Simulation summary

Q: What does DFT (LDA) give for Pd3Au3Cu3In2Sn (P-1) (remark: doubtful: it includes the strain energy of another functional's geometry)?
A: The mixing energy relative to PdAuCuIn and PdAuCuSn in the Pmmm structure is -0.563 meV atom⁻¹.